Within r²SCAN+rVV10, In$_{2}$S (diindium sulfide) in P6$_{3}$/mmc, No. 194 is found to have an average volume per atom of 25 Å^3/atom. KPdSn3 in I4mm was studied in r²SCAN, where its average volume per atom equals 27 Å^3/atom. Within HSE, BaSr(O2)2 in P4/mmm is found to have an average volume per atom of 15 Å^3/atom. Within r²SCAN, PaZrC$_{2}$ in R$\bar{3}$m, No. 166 is found to have an average volume per atom of 15 Å^3/atom.